Simulation summary

DFT-r2SCAN run on LiYbSb [Pnma], dilute Cu solute (remark: it replaces Li) finished: solution energy E_sol at solute saturation = 0.18 eV, misfit volume ΔV = -8.2 Å³ per solute atom
DFT-r2SCAN run on MnCo2Ga4 intermetallic [P4/mmm], dilute solid solution of copper (remark: it replaces Co) finished: solution energy E_sol at solute saturation = -0.18 eV, misfit volume ΔV = 3.8 Å³ per solute atom
DFT-r2SCAN run on Cu2GeS3 [Imm2], dilute O dopant on a S site (O_S) finished: solution energy E_sol at solute saturation = 1.31 eV, misfit volume ΔV = -1.3 Å³ per solute atom
DFT-r2SCAN run on Ti5Ge3 (titanium germanide) [P6_3/mcm], dilute solid solution of phosphorus (remark: it replaces Ge) finished: solution energy E_sol at solute saturation = 0.11 eV, misfit volume ΔV = -4.4 Å³ per solute atom
DFT-r2SCAN run on orthorhombic Ni2Si, dilute B dopant on a Si site (B_Si) finished: solution energy E_sol at solute saturation = 0.69 eV, misfit volume ΔV = -5.4 Å³ per solute atom
DFT-r2SCAN run on Ti3TaN4 (titanium tantalum nitride) [Pm-3m], dilute solid solution of indium (remark: it replaces Ta) finished: solution energy E_sol at solute saturation = 2.59 eV, misfit volume ΔV = 4.4 Å³ per solute atom
DFT-r2SCAN run on CeRhAl [Pnma], dilute Mn solute (remark: it replaces Al) finished: solution energy E_sol at solute saturation = 0.02 eV, misfit volume ΔV = 1.1 Å³ per solute atom, impurity magnetic moment = 4.0 Bohr magnetons
DFT-r2SCAN run on Co3B (cobalt boride) [Pnma], dilute solid solution of silicon (remark: it replaces Co) finished: solution energy E_sol at solute saturation = 0.87 eV, misfit volume ΔV = -0.4 Å³ per solute atom
DFT-r2SCAN run on fluorite-type PtSn2, dilute solid solution of rhodium (remark: it replaces Pt) finished: solution energy E_sol at solute saturation = -0.11 eV, misfit volume ΔV = -6.0 Å³ per solute atom, strongest solute–vacancy binding energy among neighboring sites = -0.27 eV
DFT-r2SCAN run on TiVN2 (titanium vanadium nitride) [P4/mmm], dilute solid solution of copper (remark: it replaces V) finished: solution energy E_sol at solute saturation = 1.59 eV, misfit volume ΔV = -0.1 Å³ per solute atom
DFT-r2SCAN run on TiCuGe (titanium copper germanide) [Pnma], dilute solid solution of iron (remark: it replaces Cu) finished: solution energy E_sol at solute saturation = 0.12 eV, misfit volume ΔV = 0.0 Å³ per solute atom, impurity magnetic moment = 2.3 Bohr magnetons
DFT-r2SCAN run on delta-TaN [Fm-3m], dilute solid solution of nickel (remark: it replaces Ta) finished: solution energy E_sol at solute saturation = 0.86 eV, misfit volume ΔV = -4.3 Å³ per solute atom, impurity magnetic moment = 1.3 Bohr magnetons